First-principles data

r2SCAN+U run on CaCu5O6 (calcium copper oxide) [P4_2/mmc, tetragonal] finished: modulus of rigidity = 42 GPa, modulus of elasticity = 115 GPa
DFT (r2SCAN) run on Pd6BiSe2 (palladium bismuth selenide) [I4mm, tetragonal] finished: modulus of rigidity = 16 GPa, modulus of elasticity = 45 GPa